First-principles data

Task: estimate the DFT-PBEsol result for PtRh₄ (#87).
Answer: elastic stiffness coefficient c33 457.0 GPa, elastic stiffness coefficient c44 194.0 GPa, Poisson's ratio νH in the Hill approximation 0.270, vL (polycrystal) 5.908 km s⁻¹, vt (polycrystal) 3.318 km s⁻¹ and θD from the mean sound velocity 458.3 K

Task: estimate the DFT-HSE06 result for Ta₃TiC₂Ge₂ (#156).
Answer: elastic stiffness coefficient c33 332.6 GPa, elastic stiffness coefficient c44 166.8 GPa, Poisson's ratio νH in the Hill approximation 0.308, vL (polycrystal) 5.400 km s⁻¹, vt (polycrystal) 2.842 km s⁻¹ and θD from the mean sound velocity 394.2 K

Q: What does DFT-HSE06 give for LuZr₄TiGe₄ (#83)?
A: The elastic stiffness coefficient c33 is 210.0 GPa, the elastic stiffness coefficient c44 is 100.5 GPa, the Poisson's ratio νH in the Hill approximation is 0.244, the vL (polycrystal) is 5.494 km s⁻¹, the vt (polycrystal) is 3.199 km s⁻¹ and the θD from the mean sound velocity is 393.8 K.

Q: What does DFT-PBEsol give for Cd₂MgSSe₂ (#164)?
A: The elastic stiffness coefficient c33 is 117.9 GPa, the elastic stiffness coefficient c44 is 38.72 GPa, the Poisson's ratio νH in the Hill approximation is 0.281, the vL (polycrystal) is 4.585 km s⁻¹, the vt (polycrystal) is 2.530 km s⁻¹ and the θD from the mean sound velocity is 305.1 K.